| compound | space group | functional | result |
|---|---|---|---|
| Mg₅Ag₄Zn | P4/mmm | r²SCAN | interband ε2 (3 eV) 3.8; interband ε2 (5 eV) 2.1 |
| Ag₄Au₄Al | I4/mmm | r²SCAN | interband ε2 (0.5 eV) 104; interband ε2 (0.75 eV) 49; interband ε2 (1 eV) 22; interband ε2 (1.25 eV) 13; interband ε2 (1.5 eV) 9.1; interband ε2 (2 eV) 4.4 |
| BiZr2Se6 | C2/m | r2SCAN+rVV10 | interband ε2 (3 eV) 9.8; interband ε2 (5 eV) 12 |
| RhPt₇B₃ | Cm | r²SCAN | interband ε2 (0.5 eV) 73; interband ε2 (0.75 eV) 57; interband ε2 (1 eV) 44; interband ε2 (1.25 eV) 33; interband ε2 (1.5 eV) 25; interband ε2 (2 eV) 18 |
| Sc₆Au₅ | Immm | r²SCAN | interband ε2 (3 eV) 7.9; interband ε2 (5 eV) 6.4 |
| Ni₂ZnSi | P4/mmm | r²SCAN | interband ε2 (0.5 eV) 42; interband ε2 (0.75 eV) 29; interband ε2 (1 eV) 28; interband ε2 (1.25 eV) 18; interband ε2 (1.5 eV) 10; interband ε2 (2 eV) 8.4 |
| NdMg2 | Fd-3m | r²SCAN | interband ε2 (0.5 eV) 97; interband ε2 (0.75 eV) 52; interband ε2 (1 eV) 44; interband ε2 (1.25 eV) 31; interband ε2 (1.5 eV) 18; interband ε2 (2 eV) 11 |
| Y₂CuAl₃ | P3m1 | r²SCAN | interband ε2 (3 eV) 13; interband ε2 (5 eV) 7.4 |
| KIr4O8 | I4/m | r²SCAN | interband ε2 (3 eV) 1.3; interband ε2 (5 eV) 5.3 |
| LaYGaAl | F-43m | r²SCAN | interband ε2 (3 eV) 14; interband ε2 (5 eV) 4.4 |
| Sr₂Cu₂Si | C2/c | r²SCAN | interband ε2 (3 eV) 7.0; interband ε2 (5 eV) 5.3 |
| Pt5P2 | C2/c | r²SCAN | interband ε2 (0.5 eV) 62; interband ε2 (0.75 eV) 35; interband ε2 (1 eV) 37; interband ε2 (1.25 eV) 32; interband ε2 (1.5 eV) 29; interband ε2 (2 eV) 22 |